Relaxed structures from a DFT study of these cases:
- an O vacancy with added 2 H near the interface of orthorhombic Hf0.5Zr0.5O2(100) on amorphous SiO2
- an O vacancy near the interface of orthorhombic Hf0.5Zr0.5O2(100) on amorphous SiO2

They can include metastable forms and reference structures, such as a clean host or a free molecule. Learned potentials proposed many of the starting structures, and made any amorphous part.

A periodic cell (H2Hf25O173Si37Zr25, charge +4), relaxed in r2SCAN:
262
Lattice="11.3069 0 0 0.0483 11.343 0 0 0 25.8547" pbc="T T T"
O 11.185 10.232 0.015
O 6.734 1 0.172
O 2.847 5.956 0.151
O 4.933 7.611 0.196
O 9.302 1.801 0.283
O 0.311 6.688 0.307
O 7.253 8.768 0.253
O 2.446 10.864 0.361
O 4.856 4.015 0.451
Zr 2.464 1.771 0.9
Zr 9.117 4.032 0.912
Hf 1.076 4.876 0.868
Hf 3.548 9.228 1.004
Zr 11.302 8.538 1.122
Zr 4.645 5.795 1.219
Zr 6.844 10.622 1.25
Hf 10.488 0.539 1.408
Hf 5.941 2.693 1.37
Hf 8.236 7.32 1.369
O 4.285 1.495 1.788
O 10.924 3.605 1.818
O 8.812 10.654 1.758
O 6.589 6.109 1.859
O 1.857 8.38 1.888
O 0.962 1.01 2.448
O 7.728 3.24 2.447
O 2.059 3.344 2.436
O 5.364 10.031 2.429
O 9.938 7.842 2.523
O 8.907 5.528 2.579
O 4.187 7.864 2.631
O 3.313 5.512 2.682
O 11.062 10.147 2.67
O 6.547 0.94 2.779
O 0.744 6.027 2.941
O 7.51 8.585 2.983
O 3.053 10.642 3.046
O 9.819 1.53 3.138
O 5.339 3.863 3.083
Zr 4.633 0.446 3.602
Zr 0.298 2.772 3.569
Zr 7.071 5.027 3.621
Zr 2.443 7.237 3.556
Zr 9.281 9.602 3.663
Hf 5.658 8.526 3.93
Hf 1.297 10.783 3.927
Hf 7.994 1.738 4.024
Hf 3.455 3.983 3.995
Hf 10.326 6.213 3.962
O 3.49 1.891 4.493
O 10.355 4.15 4.536
O 5.857 6.466 4.488
O 1.29 8.688 4.51
O 8.207 11.038 4.631
O 0.54 1.173 5.006
O 9.601 7.994 5.03
O 7.348 3.471 5.099
O 2.773 5.729 5.132
O 5.095 10.273 5.05
O 1.675 3.469 5.243
O 8.48 5.758 5.215
O 3.969 8.012 5.253
O 10.754 10.238 5.253
O 6.225 1.21 5.361
O 4.716 4.182 5.737
O 0.178 6.413 5.737
O 7.005 8.768 5.697
O 2.442 10.993 5.758
O 9.236 1.95 5.877
Zr 4.617 6.273 6.234
Zr 0.131 8.488 6.234
Zr 2.289 1.719 6.273
Zr 9.153 4.028 6.269
Zr 6.894 10.81 6.297
Hf 10.424 0.457 6.46
Hf 8.157 7.351 6.54
Hf 5.898 2.813 6.625
Hf 1.414 5.052 6.63
Hf 3.676 9.602 6.563
O 6.459 6.184 7.144
O 1.961 8.476 7.145
O 4.153 1.681 7.166
O 10.946 3.919 7.278
O 8.71 10.95 7.354
O 0.646 1.161 7.642
O 9.886 7.929 7.635
O 3.19 5.594 7.705
O 5.394 10.174 7.677
O 7.696 3.323 7.774
O 8.801 5.63 7.85
O 2.052 3.336 7.917
O 4.318 7.919 7.867
O 11.074 10.15 7.862
O 6.502 1.08 7.999
O 0.791 6.226 8.346
O 7.55 8.588 8.348
O 5.324 3.883 8.444
O 3.048 10.788 8.364
Zr 4.68 0.603 8.899
Zr 6.981 5.167 8.906
Zr 2.542 7.387 8.858
Zr 9.27 9.674 8.89
Zr 0.24 2.929 9.015
Hf 10.244 6.345 9.137
Hf 5.718 8.645 9.245
Hf 1.241 10.769 9.167
Hf 3.481 4.04 9.273
Hf 7.742 1.916 9.379
O 9.762 1.845 9.496
O 5.759 6.571 9.725
O 1.295 8.759 9.711
O 3.546 1.985 9.896
O 10.354 4.38 9.937
O 0.743 1.17 10.174
O 9.64 8.081 10.194
O 2.777 5.796 10.256
O 5.21 10.428 10.295
O 8.345 11.29 10.274
O 8.414 5.958 10.432
O 7.397 3.639 10.485
O 10.818 10.311 10.517
O 6.109 1.438 10.629
O 1.66 3.514 10.582
O 3.958 8.169 10.553
O 0.053 6.542 10.995
O 7.074 8.984 10.979
O 4.696 4.282 11.078
O 2.506 10.947 11.173
Hf 10.235 0.73 11.307
Zr 2.376 1.61 11.527
Zr 4.472 6.384 11.472
Zr 0.197 8.508 11.477
Zr 9.037 4.344 11.633
Zr 6.698 10.981 11.56
Hf 8.271 7.567 11.725
Hf 1.275 5.211 11.798
O 8.894 2.176 12.051
O 6.424 6.572 12.223
Hf 5.798 3.063 12.276
O 1.907 8.314 12.303
Hf 3.482 9.519 12.283
O 10.931 3.918 12.43
O 0.463 1.443 12.616
O 9.755 8.552 12.747
O 4.045 1.479 12.768
O 2.953 5.907 12.82
H 8.497 1.942 12.907
O 8.815 5.94 13.045
O 9.605 11.076 12.994
O 5.214 10.511 13.093
O 6.494 1.225 13.204
O 1.977 3.366 13.253
O 7.38 3.999 13.284
O 4.593 7.818 13.258
Si 0.376 2.861 13.398
O 0.674 5.922 13.625
Si 6.071 7.344 13.641
O 7.194 8.536 13.595
O 4.626 3.775 13.742
Si 5.056 0.646 13.798
Si 9.975 9.765 13.86
O 2.764 10.118 14.052
Si 7.838 5.281 14.233
O 0.229 9.507 14.186
Si 2.101 6.282 14.254
H 7.726 8.864 14.37
Si 3.181 3.731 14.457
O 6.575 6.241 14.714
O 11.051 2.782 14.816
Si 1.712 9.258 14.914
O 2.171 7.7 14.966
O 8.956 9.542 15.12
O 2.731 5.102 15.181
O 4.857 0.857 15.381
O 2.91 2.489 15.45
O 8.731 5.045 15.53
O 0.23 0.405 15.918
Si 10.99 1.891 16.168
Si 4.135 1.973 16.385
O 9.584 7.396 16.423
O 9.427 1.766 16.516
O 1.567 9.648 16.473
O 5.034 3.32 16.584
Si 9.137 8.933 16.671
Si 9.44 5.82 16.797
O 10.828 5.067 17.109
Si 0.431 10.614 17.087
O 0.532 2.681 17.277
O 10.333 9.804 17.299
O 7.472 3.21 17.357
O 7.709 9.053 17.437
O 3.688 1.451 17.845
Si 6.018 3.695 17.83
Si 8.664 2.269 17.855
Si 11.105 3.835 18.152
O 8.621 5.681 18.151
O 6.083 5.258 18.258
O 0.765 0.011 18.458
O 8.08 0.985 18.614
O 9.737 3.141 18.711
Si 7.021 8.908 18.95
O 5.56 2.77 19.065
Si 7.353 5.865 19.114
O 5.402 8.989 19.164
Si 4.254 1.858 19.344
O 0.74 4.277 19.347
O 7.357 7.427 19.467
O 1.265 6.867 19.671
Si 8.417 0.114 19.934
O 7.697 10.046 19.861
Si 0.279 10.922 19.937
O 0.516 9.341 19.98
O 10.032 11.219 20.036
O 4.705 0.519 20.095
O 3.291 2.66 20.384
Si 1.193 5.41 20.375
O 3.029 8.725 20.419
O 7.515 5.035 20.48
Si 1.498 8.215 20.544
Si 4.634 8.752 20.6
O 2.661 5.112 20.948
O 0.97 0.38 21.108
O 7.995 0.969 21.21
O 5.107 4.339 21.214
O 5.128 7.395 21.342
Si 3.589 3.901 21.424
O 0.181 5.474 21.643
Si 4.691 0.13 21.676
Si 6.598 4.596 21.74
O 5.059 9.902 21.663
O 0.997 7.928 22.069
O 3.263 0.388 22.332
Si 7.232 1.646 22.422
O 7.213 3.248 22.358
Si 1.691 0.599 22.519
O 5.75 1.016 22.515
Si 0.415 6.589 22.793
O 6.489 5.761 22.863
Si 5.438 6.992 22.877
O 3.39 3.638 23.022
O 1.399 2.073 23.131
O 1.241 10.868 23.648
O 4.073 6.644 23.668
O 10.363 6.703 23.659
O 6.147 8.208 23.716
O 8.079 1.315 23.777
O 1.573 6.184 23.843
Si 2.523 2.788 24.083
Si 2.791 6.893 24.64
O 3.328 1.675 24.938
Si 10.169 6.368 25.235
O 2.61 8.417 25.176
Si 5.881 8.636 25.222
Si 1.144 11.054 25.226
Si 7.926 1.825 25.267
O 1.884 3.516 25.453
O 10.669 4.706 25.487
O 5.21 10.056 25.644
O 7.434 3.328 25.655
O 0.607 1.176 25.779
O 8.633 5.823 25.814
O 9.671 7.922 25.833

A periodic cell (H2Hf25O173Si37Zr25, charge +2), relaxed in r2SCAN:
262
Lattice="11.3069 0 0 0.0483 11.343 0 0 0 25.8547" pbc="T T T"
O 11.171 10.268 0.025
O 6.718 1.055 0.144
O 2.855 5.997 0.142
O 4.93 7.641 0.201
O 7.248 8.825 0.239
O 9.293 1.864 0.272
O 0.319 6.76 0.302
O 4.86 4.093 0.391
O 2.433 10.907 0.363
Zr 2.42 1.828 0.924
Zr 9.101 4.102 0.914
Hf 1.075 4.949 0.895
Hf 3.542 9.274 1.009
Zr 11.281 8.592 1.161
Zr 6.821 10.679 1.245
Hf 5.909 2.759 1.336
Zr 4.632 5.828 1.257
Hf 10.457 0.597 1.416
Hf 8.22 7.385 1.375
O 8.788 10.723 1.733
O 4.247 1.578 1.769
O 10.906 3.675 1.81
O 6.581 6.182 1.84
O 1.849 8.436 1.865
O 7.684 3.309 2.41
O 2.024 3.405 2.425
O 5.312 10.084 2.391
O 0.927 1.081 2.456
O 9.903 7.914 2.539
O 8.888 5.596 2.57
O 4.156 7.914 2.633
O 6.489 1.011 2.733
O 3.219 5.583 2.654
O 11.032 10.221 2.677
O 0.7 6.115 2.929
O 5.285 4.002 3.002
O 7.476 8.66 2.958
O 3.001 10.723 3.043
O 9.783 1.605 3.108
Zr 4.591 0.503 3.594
Zr 0.258 2.843 3.588
Zr 7.05 5.102 3.617
Zr 2.412 7.322 3.582
Zr 9.258 9.686 3.691
Hf 5.636 8.586 3.929
Hf 7.947 1.802 3.996
Hf 3.42 4.07 3.99
Hf 10.3 6.289 3.985
Hf 1.245 10.88 3.965
O 3.483 1.977 4.46
O 10.323 4.224 4.508
O 5.816 6.526 4.46
O 1.233 8.785 4.491
O 8.089 11.09 4.529
O 0.499 1.279 5.043
O 7.295 3.543 5.043
O 9.569 8.081 5.039
O 5.059 10.331 5.024
O 2.749 5.809 5.117
O 1.668 3.551 5.224
O 8.458 5.821 5.21
O 3.935 8.082 5.246
O 6.172 1.285 5.325
O 10.695 10.381 5.274
O 4.677 4.251 5.707
O 0.169 6.502 5.719
O 6.959 8.806 5.672
O 2.447 11.071 5.734
O 9.159 2.001 5.782
Zr 4.578 6.345 6.243
Zr 0.075 8.617 6.242
Zr 2.303 1.796 6.266
Zr 9.106 4.075 6.266
Zr 6.85 10.876 6.258
Hf 10.37 0.619 6.598
Hf 5.85 2.877 6.619
Hf 1.372 5.127 6.63
Hf 8.121 7.413 6.559
Hf 3.644 9.673 6.583
O 6.427 6.224 7.108
O 1.932 8.527 7.119
O 4.134 1.728 7.178
O 10.941 3.97 7.187
O 8.671 10.857 7.202
O 0.807 1.142 7.638
O 9.889 7.934 7.623
O 7.609 3.429 7.692
O 3.156 5.654 7.698
O 5.39 10.243 7.655
O 8.773 5.67 7.845
O 11.043 10.207 7.827
O 2.006 3.392 7.925
O 4.296 7.985 7.86
O 6.518 1.165 7.97
O 7.519 8.566 8.329
O 5.248 3.947 8.425
O 0.766 6.245 8.355
O 3.044 10.812 8.384
O 9.743 1.742 8.538
Zr 4.722 0.635 8.942
Zr 0.188 2.89 8.941
Zr 6.926 5.212 8.887
Zr 2.521 7.441 8.854
Zr 9.213 9.741 8.86
Hf 10.222 6.391 9.128
Hf 1.202 10.846 9.144
Hf 7.865 1.925 9.289
Hf 3.423 4.069 9.315
Hf 5.703 8.738 9.257
O 1.221 8.78 9.644
O 5.727 6.637 9.7
O 10.264 4.296 9.861
O 3.532 1.988 9.973
O 0.544 1.212 10.189
O 9.625 8.122 10.191
O 2.743 5.849 10.269
O 5.136 10.471 10.274
O 7.379 3.699 10.428
O 8.406 6.004 10.404
O 10.675 10.335 10.36
O 3.906 8.231 10.546
O 6.21 1.484 10.617
O 1.612 3.56 10.617
O 4.701 4.351 11.035
O 11.292 6.514 11.024
O 7.064 8.994 10.957
O 2.243 10.875 11.137
Zr 4.467 6.454 11.438
Zr 0.174 8.606 11.416
Zr 2.215 1.595 11.522
O 9.053 2.183 11.531
Zr 9.066 4.397 11.547
Zr 6.766 11.003 11.628
Hf 10.205 0.367 11.709
Hf 8.279 7.593 11.721
Hf 1.283 5.28 11.864
Hf 5.898 3.096 12.102
H 8.438 1.923 12.241
O 6.436 6.558 12.185
O 1.862 8.228 12.271
Hf 3.368 9.565 12.301
O 10.892 4.017 12.522
O 8.54 11.122 12.476
O 0.36 1.513 12.684
O 3.055 5.844 12.85
O 3.553 1.069 12.93
O 9.854 8.243 12.851
O 8.788 5.912 13.022
O 11.043 10.328 12.989
O 6.165 1.31 13.131
O 5.181 10.43 13.095
O 7.458 3.903 13.222
O 4.617 7.814 13.224
O 1.937 3.351 13.269
Si 0.329 2.927 13.449
O 4.579 3.483 13.588
Si 6.08 7.306 13.613
O 7.238 8.466 13.606
Si 4.854 0.557 13.778
O 0.832 5.892 13.774
Si 10.373 9.259 14.025
O 2.67 9.906 14.14
Si 7.84 5.217 14.178
Si 2.308 6.16 14.338
H 7.789 8.858 14.327
Si 3.204 3.555 14.404
O 6.542 6.138 14.651
O 0.311 8.691 14.839
O 11.065 2.745 14.894
O 9.142 9.481 15.095
O 2.924 4.929 15.196
O 2.576 7.488 15.19
Si 1.892 8.959 15.18
O 4.799 0.707 15.397
O 2.887 2.368 15.457
O 8.713 4.998 15.5
O 0.368 0.3 15.936
Si 11.079 1.776 16.194
Si 4.119 1.849 16.374
O 5.065 3.175 16.541
O 9.561 7.327 16.481
O 9.519 1.581 16.562
Si 9.234 8.904 16.67
O 1.805 9.582 16.684
Si 9.442 5.737 16.771
O 10.83 4.969 17.065
Si 0.569 10.527 17.132
O 0.575 2.601 17.322
O 7.508 3.065 17.308
O 10.463 9.711 17.334
O 7.796 9.109 17.42
Si 8.704 2.144 17.842
Si 6.054 3.573 17.766
O 3.68 1.393 17.864
Si 11.106 3.767 18.141
O 8.656 5.54 18.144
O 6.118 5.146 18.169
O 0.801 0.012 18.486
O 8.091 0.892 18.636
O 9.748 3.049 18.7
Si 7.076 8.886 18.907
O 5.58 2.713 19.046
Si 7.356 5.786 19.042
O 5.462 9.013 19.161
Si 4.259 1.828 19.343
O 7.35 7.362 19.315
O 0.685 4.276 19.356
O 1.262 6.864 19.664
O 7.781 9.945 19.897
Si 8.446 0.046 19.965
O 0.571 9.35 19.998
Si 0.316 10.928 19.959
O 4.704 0.502 20.124
O 10.066 11.206 20.084
O 3.3 2.648 20.377
Si 1.164 5.408 20.372
O 3.081 8.682 20.384
O 7.492 5.033 20.454
Si 1.541 8.205 20.536
Si 4.684 8.749 20.589
O 2.635 5.091 20.928
O 0.996 0.404 21.123
O 7.98 0.898 21.227
O 5.088 4.352 21.184
O 5.198 7.4 21.329
Si 3.578 3.895 21.414
Si 4.688 0.121 21.704
Si 6.582 4.59 21.713
O 0.171 5.5 21.651
O 5.059 9.893 21.677
O 1.047 7.932 22.063
O 7.196 3.227 22.296
O 3.266 0.387 22.365
Si 7.233 1.629 22.422
Si 1.695 0.626 22.545
O 5.753 1 22.542
Si 0.433 6.614 22.804
O 6.489 5.74 22.852
Si 5.46 6.994 22.878
O 3.392 3.652 23.014
O 1.403 2.109 23.13
O 4.076 6.667 23.636
O 10.382 6.768 23.661
O 6.168 8.2 23.725
O 1.22 10.903 23.662
O 8.094 1.352 23.773
O 1.591 6.2 23.841
Si 2.514 2.831 24.102
Si 2.809 6.928 24.636
O 3.311 1.718 24.952
O 2.638 8.458 25.143
Si 10.173 6.433 25.244
Si 5.874 8.664 25.223
Si 1.127 11.091 25.245
Si 7.92 1.881 25.261
O 1.867 3.569 25.456
O 10.669 4.777 25.49
O 7.428 3.387 25.619
O 5.199 10.089 25.61
O 0.585 1.218 25.776
O 8.628 5.887 25.801
O 9.669 7.979 25.839

A periodic cell (H2Hf25O173Si37Zr25, charge +2), relaxed in r2SCAN:
262
Lattice="11.3069 0 0 0.0483 11.343 0 0 0 25.8547" pbc="T T T"
O 11.176 10.276 0.013
O 6.729 1.059 0.149
O 2.864 6.002 0.143
O 4.939 7.648 0.2
O 7.26 8.826 0.241
O 9.303 1.868 0.27
O 0.329 6.758 0.296
O 4.867 4.09 0.407
O 2.44 10.91 0.35
Zr 2.439 1.83 0.918
Zr 9.114 4.102 0.915
Hf 1.085 4.949 0.891
Hf 3.552 9.285 1.013
Zr 11.298 8.597 1.142
Zr 6.837 10.682 1.242
Hf 5.925 2.76 1.348
Zr 4.646 5.836 1.25
Hf 10.473 0.602 1.409
Hf 8.236 7.383 1.371
O 8.803 10.723 1.729
O 4.267 1.57 1.764
O 10.921 3.671 1.806
O 6.596 6.176 1.839
O 1.861 8.434 1.864
O 0.95 1.079 2.439
O 7.707 3.308 2.423
O 2.044 3.406 2.427
O 5.342 10.08 2.396
O 9.927 7.912 2.526
O 8.906 5.596 2.566
O 4.173 7.917 2.632
O 6.508 1.013 2.744
O 3.256 5.575 2.662
O 11.051 10.219 2.66
O 0.724 6.104 2.922
O 5.313 3.982 3.022
O 7.499 8.65 2.959
O 3.031 10.71 3.01
O 9.802 1.604 3.107
Zr 4.616 0.498 3.592
Zr 0.281 2.847 3.58
Zr 7.066 5.103 3.623
Zr 2.435 7.311 3.574
Zr 9.272 9.684 3.676
Hf 5.656 8.584 3.933
Hf 1.278 10.866 3.934
Hf 7.968 1.807 4.007
Hf 3.449 4.061 3.999
Hf 10.321 6.291 3.974
O 3.504 1.968 4.451
O 10.347 4.23 4.508
O 5.833 6.523 4.459
O 1.264 8.774 4.482
O 8.127 11.097 4.534
O 0.529 1.263 5.002
O 9.591 8.08 5.03
O 5.08 10.334 5.024
O 7.322 3.551 5.071
O 2.768 5.803 5.119
O 1.69 3.541 5.231
O 8.478 5.83 5.199
O 3.958 8.078 5.25
O 10.733 10.359 5.236
O 6.21 1.29 5.348
O 4.7 4.243 5.723
O 0.189 6.5 5.714
O 6.978 8.812 5.668
O 2.469 11.065 5.712
O 9.198 2.017 5.782
Zr 0.108 8.605 6.229
Zr 2.327 1.785 6.261
Zr 9.131 4.094 6.268
Zr 4.589 6.342 6.255
Zr 6.874 10.878 6.277
Hf 10.412 0.596 6.503
Hf 8.145 7.421 6.549
Hf 5.887 2.878 6.649
Hf 1.398 5.129 6.631
Hf 3.667 9.67 6.582
O 6.444 6.238 7.104
O 1.948 8.535 7.118
O 4.154 1.74 7.175
O 10.961 3.953 7.189
O 8.702 10.852 7.181
O 0.8 1.168 7.592
O 9.91 7.957 7.62
O 3.173 5.667 7.703
O 5.404 10.245 7.659
O 7.664 3.433 7.752
O 8.799 5.698 7.825
O 11.063 10.225 7.799
O 2.047 3.409 7.937
O 4.301 7.994 7.873
O 6.522 1.168 8.017
O 0.781 6.25 8.343
O 7.528 8.572 8.328
O 5.275 3.956 8.439
O 3.052 10.832 8.363
O 9.745 1.718 8.474
Zr 9.25 9.712 8.836
Zr 4.717 0.645 8.941
Zr 6.952 5.256 8.889
Zr 2.522 7.45 8.87
Zr 0.281 2.953 8.96
H 9.734 0.938 9.103
Hf 10.244 6.406 9.145
Hf 1.216 10.848 9.13
Hf 5.711 8.736 9.275
Hf 7.787 2.026 9.424
Hf 3.465 4.08 9.353
O 1.205 8.795 9.637
O 5.722 6.641 9.709
O 10.306 4.35 9.818
O 3.532 1.993 9.99
O 0.585 1.239 10.109
O 9.623 8.143 10.202
O 2.747 5.86 10.274
O 10.657 10.401 10.344
O 5.144 10.48 10.272
O 8.431 5.992 10.389
O 7.26 3.776 10.477
O 1.609 3.581 10.615
O 3.902 8.238 10.564
O 6.194 1.479 10.654
O 11.313 6.567 11.015
O 7.062 8.999 10.96
O 4.669 4.347 11.086
O 2.226 10.867 11.122
O 9.11 2.24 11.175
Zr 0.143 8.688 11.425
Zr 2.177 1.583 11.522
Zr 9.061 4.303 11.511
Zr 4.454 6.454 11.464
Hf 10.014 0.461 11.671
Hf 8.281 7.567 11.728
Zr 6.684 10.995 11.704
Hf 1.252 5.31 11.872
Hf 5.899 3.097 12.176
O 6.425 6.562 12.188
O 1.827 8.253 12.283
Hf 3.327 9.563 12.321
O 10.88 4.033 12.516
O 8.464 11.081 12.497
O 0.291 1.53 12.616
O 3.021 5.862 12.862
O 9.845 8.239 12.858
O 3.473 1.018 12.962
O 8.775 5.881 12.998
O 10.982 10.361 12.954
O 5.148 10.413 13.133
O 6.079 1.294 13.165
O 4.606 7.803 13.247
O 1.911 3.33 13.271
O 7.438 3.882 13.274
Si 0.298 2.918 13.425
O 4.539 3.47 13.619
Si 6.078 7.304 13.623
O 7.23 8.469 13.602
Si 4.777 0.538 13.819
O 0.798 5.903 13.78
Si 10.346 9.299 14.008
Si 7.85 5.213 14.177
O 2.66 9.908 14.168
H 7.785 8.866 14.32
Si 3.158 3.55 14.421
Si 2.272 6.166 14.351
O 6.553 6.141 14.657
O 0.282 8.736 14.835
O 11.043 2.734 14.872
O 9.113 9.499 15.087
O 2.877 4.928 15.204
O 2.531 7.49 15.209
Si 1.86 8.967 15.198
O 4.737 0.688 15.435
O 2.848 2.372 15.484
O 8.728 5.008 15.499
O 0.356 0.308 15.933
Si 11.066 1.785 16.184
Si 4.079 1.851 16.401
O 9.55 7.346 16.482
O 9.509 1.59 16.563
O 5.042 3.164 16.556
Si 9.21 8.921 16.659
O 1.772 9.584 16.704
Si 9.441 5.755 16.768
O 10.835 5 17.072
Si 0.538 10.54 17.135
O 0.565 2.621 17.302
O 7.495 3.062 17.317
O 10.428 9.734 17.335
O 7.769 9.119 17.407
Si 8.704 2.155 17.846
Si 6.04 3.567 17.773
O 3.643 1.403 17.894
Si 11.107 3.784 18.133
O 8.645 5.548 18.134
O 6.105 5.142 18.173
O 0.761 0.036 18.485
O 8.108 0.898 18.648
O 9.748 3.069 18.695
Si 7.065 8.893 18.898
Si 7.347 5.79 19.034
O 5.569 2.711 19.057
O 5.453 9.026 19.164
O 0.696 4.284 19.347
O 7.332 7.367 19.301
Si 4.247 1.831 19.363
O 1.272 6.874 19.663
O 7.781 9.944 19.889
Si 8.445 0.044 19.974
O 0.583 9.363 19.99
Si 0.31 10.938 19.964
O 4.696 0.503 20.136
O 10.061 11.198 20.129
O 3.297 2.651 20.404
O 7.493 5.044 20.45
Si 1.174 5.415 20.364
O 3.086 8.694 20.404
Si 1.545 8.215 20.537
Si 4.689 8.76 20.597
O 2.644 5.102 20.926
O 1.009 0.419 21.113
O 7.959 0.891 21.232
O 5.094 4.359 21.188
O 5.205 7.408 21.332
Si 3.583 3.908 21.423
O 0.181 5.504 21.645
Si 4.691 0.125 21.716
Si 6.588 4.598 21.711
O 5.077 9.9 21.687
O 1.041 7.941 22.06
O 7.206 3.236 22.293
O 3.268 0.374 22.379
Si 7.229 1.638 22.424
Si 1.7 0.633 22.54
O 5.744 1.02 22.554
Si 0.439 6.617 22.798
O 6.497 5.746 22.854
Si 5.469 7 22.879
O 3.399 3.674 23.024
O 1.416 2.118 23.125
O 4.086 6.675 23.641
O 10.387 6.761 23.656
O 6.18 8.205 23.726
O 1.212 10.912 23.652
O 8.095 1.361 23.773
O 1.599 6.209 23.837
Si 2.525 2.837 24.101
Si 2.815 6.935 24.637
O 3.324 1.722 24.946
O 2.641 8.464 25.148
Si 10.182 6.43 25.238
Si 5.885 8.669 25.223
Si 1.132 11.1 25.234
Si 7.928 1.887 25.262
O 1.879 3.571 25.457
O 10.679 4.775 25.489
O 7.436 3.391 25.628
O 5.211 10.095 25.612
O 0.596 1.227 25.769
O 8.638 5.885 25.799
O 9.68 7.979 25.83
